We ran r2SCAN meta-GGA on Ba2BiF8 (Imm2) and found that its elastic constant C$_{44}$ is 26.1 GPa, its elastic constant C$_{55}$ is 27.6 GPa and its elastic constant C$_{66}$ is 44.1 GPa.

When Ti10Sn3Sb3 (P-62m) is calculated with r2SCAN meta-GGA, the atomic volume is 19 Å3/atom.